Computed values

Q: What does DFT-PBEsol give for the (010) face of Nb₂AsP (Imm2) (3.4 Å film)?
A: The ⟨d_NN⟩ is 2.430 Å, the vertical distance between the film's topmost and bottommost nuclei is 4.781 Å and the shortest nearest-neighbor distance is 2.393 Å.

Task: estimate the r2SCAN+D3(BJ) result for a sheet of BiSbSe2Te (R3m) (1 layer).
Answer: ⟨d_NN⟩ 2.896 Å, thickness excluding van der Waals radii 7.221 Å and a 4.155 Å

Q: What does DFT-PBEsol give for the (100) face of InB₂P₃ (Imm2) (6.8 Å film)?
A: The ⟨d_NN⟩ is 2.039 Å, the vertical distance between the film's topmost and bottommost nuclei is 5.740 Å and the shortest nearest-neighbor distance is 1.928 Å.

Task: estimate the PBE+D3(BJ) result for a two-dimensional structure of BiTeCl (P6₃mc) (1 layer).
Answer: ⟨d_NN⟩ 2.968 Å, thickness excluding van der Waals radii 3.425 Å and a 4.229 Å

Q: What does r2SCAN+D3(BJ) give for a two-dimensional structure of WMoS₂Se₂ (Cm) (2 layers)?
A: The ⟨d_NN⟩ is 2.445 Å, the thickness excluding van der Waals radii is 9.775 Å and the average interlayer spacing is 6.415 Å.

Q: What does DFT-PBEsol give for the (100) surface of KC (Immm) (7.0 Å film)?
A: The ⟨d_NN⟩ is 2.087 Å, the vertical distance between the film's topmost and bottommost nuclei is 4.563 Å and the shortest nearest-neighbor distance is 1.265 Å.

Task: estimate the PBE+D3(BJ) result for a sheet of HfS2 (P63/mmc) (1 layer).
Answer: ⟨d_NN⟩ 2.560 Å, thickness excluding van der Waals radii 3.136 Å and a 3.505 Å

Task: estimate the DFT-PBEsol result for the (112̄0) face of InGa₄P₅ (R3m) (3.9 Å film).
Answer: ⟨d_NN⟩ 2.309 Å, vertical distance between the film's topmost and bottommost nuclei 2.755 Å and shortest nearest-neighbor distance 2.283 Å

Q: What does DFT-PBE give for the (001) face of Ni₃Al₄ (C2/m) (4.6 Å film)?
A: The ⟨d_NN⟩ is 2.375 Å, the vertical distance between the film's topmost and bottommost nuclei is 2.981 Å and the shortest nearest-neighbor distance is 2.362 Å.

Task: estimate the DFT-PBE result for the (001) face of ε-Ti₂N (P4₂/mnm) (4.6 Å film).
Answer: ⟨d_NN⟩ 1.965 Å, vertical distance between the film's topmost and bottommost nuclei 3.098 Å and shortest nearest-neighbor distance 1.910 Å

Q: What does DFT-PBE give for the (110) face of MoCrB₂ (I4₁md) (4.3 Å film) (remark: doubtful)?
A: The ⟨d_NN⟩ is 1.965 Å, the vertical distance between the film's topmost and bottommost nuclei is 2.693 Å and the shortest nearest-neighbor distance is 1.730 Å.

Q: What does DFT-PBE give for a (111) slab of Al (about 12 Å thick, with Cu for the outermost Al)?
A: The ⟨d_NN⟩ is 2.604 Å, the thickness excluding van der Waals radii is 8.519 Å and the minimum distance d_min from a substitution site to any atom in the rest of the slab is 2.543 Å.

Task: estimate the DFT-PBEsol result for the (112̄0) face of InGaSb₂ (P3m1) (4.5 Å film).
Answer: ⟨d_NN⟩ 2.647 Å, vertical distance between the film's topmost and bottommost nuclei 3.026 Å and shortest nearest-neighbor distance 2.602 Å

Q: What does DFT-PBE give for the (112̄0) face of Ag₂GaSn (P6̄m2) (8.1 Å film)?
A: The ⟨d_NN⟩ is 2.754 Å, the vertical distance between the film's topmost and bottommost nuclei is 6.561 Å and the shortest nearest-neighbor distance is 2.653 Å.

Task: estimate the DFT-PBE result for the (112̄0) face of In₃Ga₂AsSb₄ (R3m) (9.0 Å film).
Answer: ⟨d_NN⟩ 2.694 Å, vertical distance between the film's topmost and bottommost nuclei 7.818 Å and shortest nearest-neighbor distance 2.455 Å

Q: What does DFT-PBEsol give for the (100) surface of FeB-type TiSi (Pnma) (9.7 Å film)?
A: The ⟨d_NN⟩ is 2.442 Å, the vertical distance between the film's topmost and bottommost nuclei is 8.073 Å and the shortest nearest-neighbor distance is 2.368 Å.